Simulation summary

We ran DFT-r2SCAN on cubic Zn3NiTi (Pm-3m) and found that its crystal density is 7.36 g/cc, its energy above the convex hull of competing phases is 19 meV per atom, its cohesive energy is 3.02 eV/atom and its density of states at the Fermi level is 0.39 per eV per atom. When triclinic Tl2SiSe3 (P-1) is calculated with r²SCAN+rVV10, the crystal density is 6.51 g/cc, the energy above the convex hull of competing phases is -7 meV per atom and the cohesive energy is 3.48 eV/atom. In the lab, it shows a density of 6.49 g/cm³ (triclinic, X-ray density). We ran DFT-PBEsol on tetragonal Pd2PrO4 (I4_1/a) and found that its crystal density is 7.93 g/cc, its energy above the convex hull of competing phases is -43 meV per atom and its density of states at the Fermi level is 0.68 per eV per atom. When orthorhombic PtCa2N2 (Immm) is calculated with DFT-r2SCAN, the crystal density is 6.73 g/cc, the energy above the convex hull of competing phases is 150 meV per atom and the cohesive energy is 4.59 eV/atom. When rhombohedral Sr2P (R-3m) is calculated with DFT-r2SCAN, the crystal density is 2.75 g/cc, the energy above the convex hull of competing phases is 44 meV per atom, the cohesive energy is 3.35 eV/atom and the density of states at the Fermi level is 0.32 per eV per atom. We ran rev-vdW-DF2 on hexagonal indium(II) sulfide (InS) (P6_3/mmc) and found that its crystal density is 4.61 g/cc and its energy above the convex hull of competing phases is 15 meV per atom. In experiments on InS (orthorhombic, Pnnm), the density is 5.2 g/cm³ (298 K). We ran r²SCAN+rVV10 on orthorhombic MgCaSrAs2 (Cmc2_1) and found that its crystal density is 3.82 g/cc, its energy above the convex hull of competing phases is -24 meV per atom and its cohesive energy is 3.72 eV/atom. We ran r²SCAN+U on magnesium metagermanate ilmenite and found that its crystal density is 4.96 g/cc and its energy above the convex hull of competing phases is 9 meV per atom. Measurements on it find a density of 4.97 g/cm³ (ilmenite). We ran r²SCAN+rVV10 on orthorhombic CrSF (Pmmn) and found that its crystal density is 3.72 g/cc, its energy above the convex hull of competing phases is 134 meV per atom and its cohesive energy is 4.42 eV/atom. We ran DFT-r2SCAN on Fe2IrSi (F-43m) and found that its crystal density is 11.33 g/cc, its energy above the convex hull of competing phases is 30 meV per atom, its cohesive energy is 5.64 eV/atom and its density of states at the Fermi level is 0.41 per eV per atom. We ran DFT-r2SCAN on cubic ordered ZnSe0.75S0.25 (P-43m) and found that its crystal density is 5.02 g/cc, its energy above the convex hull of competing phases is 7 meV per atom and its cohesive energy is 2.93 eV/atom. When theta-tantalum(III) nitride is calculated with DFT-r2SCAN, the crystal density is 15.01 g/cc and the energy above the convex hull of competing phases is 20 meV per atom. As measured, TaN (hexagonal, P-62m) has a density of 14.36 g/cm³ (theoretical density). We ran DFT-r2SCAN on monoclinic ordered MgSnAs1.5P0.5 (C2) and found that its crystal density is 4.17 g/cc, its energy above the convex hull of competing phases is 2 meV per atom and its cohesive energy is 3.16 eV/atom. When orthorhombic Ga2PbO4 (Ama2) is calculated with r²SCAN+rVV10, the crystal density is 6.55 g/cc, the energy above the convex hull of competing phases is 20 meV per atom and the cohesive energy is 4.81 eV/atom. When monoclinic NiCa2TeO6 (P2_1/c) is calculated with r²SCAN+U, the crystal density is 5.18 g/cc and the energy above the convex hull of competing phases is -15 meV per atom. We ran r²SCAN+U+rVV10 on Sr2Fe3Sb(PO4)6 (R3) and found that its crystal density is 3.85 g/cc and its energy above the convex hull of competing phases is 2 meV per atom.